First-principles data

We ran r²SCAN on trigonal Ag1 F6 Zn1 (P-31c, #163) and found that its highest phonon frequency ω_max is 586 1/cm, its mean phonon frequency is 261 1/cm, its equivalent Debye temperature for the first phonon frequency moment is 500 K, its width of the largest phonon bandgap is 26 1/cm, its ZPVE is 48.5 meV/atom and its constant-volume specific heat (Cv, 298 K) is 0.596 J g⁻¹ K⁻¹.
We ran r²SCAN on triclinic Ca2 N3 W1 (P-1, #2) and found that its highest phonon frequency ω_max is 946 1/cm, its maximum longitudinal phonon frequency at the Gamma point is 945 1/cm, its mean phonon frequency is 333 1/cm, its equivalent Debye temperature for the first phonon frequency moment is 638 K, its width of the largest phonon bandgap is 120 1/cm and its ZPVE is 61.9 meV/atom.
When monoclinic Ba1 S4 Sr1 V1 (P21/m, #11) is calculated with r²SCAN+rVV10 (remark: may be too low, without LO-TO splitting), the highest phonon frequency ω_max is 488 1/cm.
We ran r²SCAN+U on cubic Cr1 F6 Na1 Tl2 (Fm-3m, #225) and found that its highest phonon frequency ω_max is 557 1/cm, its maximum longitudinal phonon frequency at the Gamma point is 556 1/cm, its mean phonon frequency is 219 1/cm, its equivalent Debye temperature for the first phonon frequency moment is 421 K, its width of the largest phonon bandgap is 111 1/cm and its ZPVE is 40.8 meV/atom.